First-principles data

| Compound | Case | Functional | Remark | Result |
|---|---|---|---|---|
| reaction SiH3SiH2* → SiH3* + SiH2* on Mo/Si-terminated tetragonal MoSi2(110) | - | RPBE//rev-vdW-DF2 | an adsorbate has partly split | activation barrier relative to the adsorbed reactant 0.56 eV |
| H loss from SiH2Br* to give SiHBr* and H* on the Si-terminated (210) facet of TiSi (axis convention b < c < a) | - | rev-vdW-DF2 | this method missed its lab check | activation barrier relative to the adsorbed reactant 0.37 eV |
| the reaction C2H4* → 2 CH2* on Ir(211) | - | r²SCAN+rVV10//rev-vdW-DF2 | the same calculation in rev-vdW-DF2 missed its lab check | activation barrier relative to the adsorbed reactant 1.05 eV; transition-state energy referenced to the vapor-phase reactant -1.22 eV |
| *AlHCl → *AlH + *Cl over Rh(111) | - | optB88-vdW//rev-vdW-DF2 | the same calculation in rev-vdW-DF2 missed its lab check; a bond is so stretched that an adsorbate may be little more than its pieces; the barrier may be far too high, as the path may not begin at the reactant's lowest pose | activation barrier relative to the adsorbed reactant 0.94 eV |
| the reaction cyclo[CCCHCHCH]* → CHCHCCCH* on Co/Si-terminated CoSi(100) | - | rev-vdW-DF2 | this method missed its lab check; the saddle has no imaginary mode on a rigid slab | activation barrier relative to the adsorbed reactant 1.25 eV |
| reaction Ru(cyclo[C(C(CH3)2)CHCHC(CH3)CHCH])* → Ru* + cyclo[C(C(CH3)2)CHCHC(CH3)CHCH]* on Ru(0001) | - | rev-vdW-DF2 | this method missed its lab check; the barrier may be too low, as DFT didn't follow the whole path | activation barrier relative to the adsorbed reactant 0.39 eV |
| *SiF2 → *SiF + *F over Mo(321) | - | RPBE//rev-vdW-DF2 | - | activation barrier relative to the adsorbed reactant 0.13 eV; transition-state energy referenced to the vapor-phase reactant -2.26 eV |
| surface reaction SiH4(ad) → SiH3(ad) + H(ad) on the Si termination of C54-TiSi2(111) in the presence of 8.8 preadsorbed Br atoms per nm² | periodic surface cell of 1.36 square nanometres | RPBE//rev-vdW-DF2 | the surface itself rearranges; the layer rearranges into a lower form than its reference; the layer has a lower arrangement that the search missed; the barrier may be too high, as the path starts above the reactants' lowest state; counts from the reactant's rearranged layer; the top may be too high, as its layer is in a higher form than the reactant's; the search may have missed a lower arrangement of the layer; may include a further rebuilding of the surface; the layer is metastable; the reactant is unbound in this method, so this means little | activation barrier relative to the adsorbed reactant 2.15 eV |